Simulation summary

Calculations on the reaction MoHCp(CO)3* + H* → MoCp(CO)3* + H2* on Mo(110) precovered with 11.4 H per nm² (1.75 nm² cell) with RPBE//rev-vdW-DF2 (remark: it may split as it lands; the barrier may be far too high, as the path may not begin at the reactant's lowest pose; only an estimate, as no saddle converged) yield an energy barrier measured from the isolated adsorbed reactants of 0.74 eV.
With r2SCAN+rVV10//rev-vdW-DF2, we obtain for the reaction of adsorbed H2O with adsorbed oxygen to form 2 adsorbed OH on Ru(10-15) carrying 8.9 preadsorbed O atoms per nm² (1.35 nm² cell) (remark: the same calculation in rev-vdW-DF2 missed its lab check on clean surfaces' barriers; the layer rearranges into a higher form than its reference, and a lower one may exist; the search may have missed a lower arrangement of the layer) an energy barrier measured from the isolated adsorbed reactants of 0.26 eV, an Ea of the reverse step, with the products adsorbed apart as the reference of 0.50 eV and a transition-state energy relative to that on the clean surface, both referenced to the gas phase of 0.97 eV.
Calculations on the reaction Rh(EtCp)(cod)* + O* → Rh(cyclo[CH2CH2CHCHCH2CHCHCH])(EtCp)* + OH* on Rh(111) precovered with 7.6 O per nm² (1.57 nm² cell, cod: 1,5-cyclooctadiene) with RPBE//rev-vdW-DF2 (remark: includes a transfer of charge that depends on the cell, and is probably overstated; the layer has a lower arrangement that the search missed; the layer rearranges into a higher form than its reference, and a lower one may exist; the search may have missed a lower arrangement of the layer) yield an energy barrier measured from the isolated adsorbed reactants of 0.89 eV.
Calculations on the reaction Ir(EtCp)(cod)* + O* → Ir(cyclo[C(CHCH3)CHCHCHCH])(cod)* + OH* on Ir(211) (cod: 1,5-cyclooctadiene) with r2SCAN+rVV10//rev-vdW-DF2 (remark: the same calculation in rev-vdW-DF2 missed its lab check; an adsorbate's ring lies on the surface, and has nearly left its metal; a lower path, on which other bonds change too, may exist; the barrier may be far too high, as the path may not begin at the reactant's lowest pose) yield an energy barrier measured from the isolated adsorbed reactants of 2.00 eV.
With RPBE//rev-vdW-DF2, we obtain for the reaction Zr(C2H5)CpCl2* + H* → ZrCpCl2* + C2H6* on Al-terminated D023-ZrAl3(110) (remark: a bond is so stretched that an adsorbate may be little more than its pieces; the barrier may be far too high, as the path may not begin at the reactant's lowest pose; the path may not begin at the reactant's pose) an energy barrier measured from the isolated adsorbed reactants of 0.63 eV.
Calculations on H2O* + Br* -> HBr* + OH* on Mo/Si-terminated tetragonal MoSi2 (110) with r2SCAN+rVV10//rev-vdW-DF2 (remark: the same calculation in rev-vdW-DF2 missed its lab check; the top lies below the separated reactants or products) yield an energy barrier measured from the isolated adsorbed reactants of 0.90 eV.
Calculations on the surface reaction NiCl2* + Al* → AlCl* + NiCl* on the Al-terminated Ni2Al3(10-11) surface with optB88-vdW//rev-vdW-DF2 (remark: the same calculation in rev-vdW-DF2 missed its lab check; the saddle is only one stage's, and another may be higher; DFT didn't follow the whole path) yield an energy barrier measured from the isolated adsorbed reactants of 0.77 eV.
Calculations on the reaction TiCp(NH)Cl3* + H* → TiCp(NH)Cl2* + HCl* on N/Ti-terminated TiN(100) with optB88-vdW//rev-vdW-DF2 (remark: the same calculation in rev-vdW-DF2 missed its lab check; a reactant or product has no intact minimum) yield an energy barrier measured from the isolated adsorbed reactants of 1.84 eV.
Calculations on the reaction Ni(tmeda)Cl2* + AlI3* → Ni(tmeda)Cl* + AlClI3* on Al-terminated NiAl(100) (tmeda: tetramethylethylenediamine) with RPBE//rev-vdW-DF2 (remark: the barrier may be far too high, as the path may not begin at the reactant's lowest pose; only an estimate, as no saddle converged; further bonds break past the saddle) yield an energy barrier measured from the isolated adsorbed reactants of 0.07 eV.
With r2SCAN+rVV10//rev-vdW-DF2, we obtain for the reaction Cu(CH3)* + H* → Cu* + CH4* on Al/Cu-terminated η2-CuAl(001) (axes b < c < a) (remark: the same calculation in rev-vdW-DF2 missed its lab check; a lower minimum lies just before the saddle) an energy barrier measured from the isolated adsorbed reactants of 1.12 eV.